DFT results

PBEsol gives the (100) tetragonal PdCu8 surface (#139) (3.8 Å film) (remark: doubtful: the k-mesh, or the interpolation on it, may be too coarse) an electron work function of 4.54 eV.